First-principles data

Within r2SCAN, wurtzite-phase AlN ((0001) epitaxial film, in-plane biaxial strain 0%) (remark: the same calculation in r2SCAN+rVV10 missed its lab check) is found to have a high-frequency dielectric constant perpendicular to the c axis of 4.17 and an ε_∞ parallel to c of 4.37. Be/Ti co-substituted wurtzite GaN with cation-site fractions of 12.5% Be and 12.5% Ti (σ = 0, single SQS configuration, Ga36Be6Ti6N48) was studied in LDA (remark: the same calculation in r2SCAN+rVV10 missed its lab check), where its high-frequency dielectric constant perpendicular to the c axis equals 6.21 and its ε_∞ parallel to c equals 6.54. Within r²SCAN+rVV10, Li/Hf co-substituted wurtzite AlN with cation-site fractions of 12.5% Li and 25% Hf (σ = 0, single SQS configuration, Al30Hf12Li6N48) (remark: this method missed its lab check) is found to have a high-frequency dielectric constant perpendicular to the c axis of 5.00 and an ε_∞ parallel to c of 5.35. wurtzite-type AlN with scandium substituted on 25% of the cation sites ((0001)-oriented film at -3% biaxial strain, single Al36Sc12N48 special quasirandom structure) was studied in r²SCAN+rVV10 (remark: this method missed its lab check), where its high-frequency dielectric constant perpendicular to the c axis equals 4.77 and its ε_∞ parallel to c equals 4.97.